- InAl3PSb3 in No. 25: DFT (PBEsol) average electron effective mass 0.10 mₑ
- W2SeSTe2 in No. 6: optPBE-vdW (remark: doubtful) average electron effective mass 0.69 mₑ
- Ba2ScAuO4 in P4/mmm: r2SCAN meta-GGA average electron effective mass 1.07 mₑ
- NaCdIrH6 in F-43m: SCAN average electron effective mass 0.57 mₑ
- Al2SeS in No. 8: rev-vdW-DF2 (remark: doubtful) average electron effective mass 0.72 mₑ
- BaSrPb2O6 in Imm2: DFT-LDA average electron effective mass 0.47 mₑ
- Cs4K2Rb2SeS3 in No. 42: GAM average electron effective mass 0.33 mₑ
- CaPbHf2O6 in Imm2: r2SCAN meta-GGA (remark: doubtful) average electron effective mass 0.51 mₑ
- NaNbS3 in R-3: HSE06 hybrid DFT average electron effective mass 0.85 mₑ
- Mg2CdTeSe2 in P21: r2SCAN meta-GGA average electron effective mass 0.19 mₑ
- ZnPb2I6 in No. 12: mBJ average electron effective mass 0.69 mₑ
- Lu2B2O4SeS in No. 8: DFT (PBEsol) average electron effective mass 0.97 mₑ